Calculated properties

Task: estimate the HISS result for a neutral vacant Sn site (site 2 of 2) in SnMgSb [P1] (24-atom host supercell).
Answer: calculated widest band gap in the vicinity of the Fermi level 0.314 eV and calculated occupied-unoccupied gap 0.314 eV

Task: estimate the HSE06 result for an In-for-Zn substitution (next to 3 Se and 1 Te) in Zn<sub>3</sub>Se<sub>2</sub>Te [C222] (1 out of 12).
Answer: ΔE<sub>sub</sub> 1.62 eV

Task: estimate the r²SCAN+D3(BJ)-ATM result for a Sr-for-Lu substitution in CuLuO<sub>2</sub> [P6<sub>3</sub>/mmc] (1 out of 8).
Answer: ΔE<sub>sub</sub> 3.47 eV

Task: estimate the LDA result for a Hf-for-Ti substitution in Al<sub>2</sub>Nb<sub>2</sub>Ti [P4/mbm] (1 out of 6) (remark: doubtful: it includes the strain energy of another functional's geometry).
Answer: ΔE<sub>sub</sub> -0.23 eV

Q: What does HSE06+D3(BJ) give for a neutral Sb interstitial in InSb2Se3 [P-3m1] (48-atom cell)?
A: The calculated occupied-unoccupied gap is 0.000 eV.

Q: What does HSE06 give for Se substituting for O (site 1 of 4) in TiI2O7 [Cmc21] (1 in 28)?
A: The calculated widest band gap in the vicinity of the Fermi level is 2.173 eV and the calculated occupied-unoccupied gap is 2.173 eV.

Q: What does LDA give for a Bi<sub>2</sub>ZnO<sub>6</sub>(11-20) slab [P-31m] (10.9 Å slab)?
A: The calculated direct gap E<sub>g</sub>,dir is 0.623 eV.
When Bi2ZnO6 (P42/mnm) is measured, the band gap is 1.8 eV (approximate, n-type conducting).

Task: estimate the r2SCAN result for an AlZn<sub>3</sub>V<sub>3</sub>(0001) slab [P6<sub>3</sub>/m] (10.9 Å slab).
Answer: mean distance to the closest neighbouring atom 2.609 Å, film thickness measured between the outermost atomic centers 9.105 Å and minimum nearest-neighbour distance 2.459 Å

Task: estimate the LDA (VWN) result for the (110) surface of YAgCu [I4mm] (12.5 Å film) (remark: doubtful: it includes the strain energy of another functional's geometry).
Answer: specific surface energy 1.20 J/m^2

Q: What does r2SCAN give for a TaZrC<sub>2</sub>(010) slab [Pmmn] (9.1 Å slab)?
A: The mean distance to the closest neighbouring atom is 2.199 Å, the film thickness measured between the outermost atomic centers is 6.944 Å and the minimum nearest-neighbour distance is 2.070 Å.

Q: What does r2SCAN give for CoPt<sub>4</sub> [I4/m]?
A: The density of states within about 0.4 eV of the Fermi energy is 0.975 states/eV per atom, the degree of spin polarisation around E<sub>F</sub> is -28.24 % and the highest spin magnetic moment among all atomic sites is 2.237 μB.

Task: estimate the r2SCAN result for Cr<sub>3</sub>RbCs<sub>2</sub>Se<sub>6</sub> [Cm].
Answer: G<sub>H</sub> 28.36 GPa, polycrystalline Young's modulus (Hill) 70.79 GPa, highest spin magnetic moment among all atomic sites 3.149 μB, RbCrSe<sub>2</sub>–CsCrSe<sub>2</sub> mixing energy (R3m endmembers as reference) 3.937 meV per atom, Poisson's ratio (Voigt–Reuss–Hill average) 0.248 and isotropic aggregate V<sub>P</sub> 4.023 km s⁻¹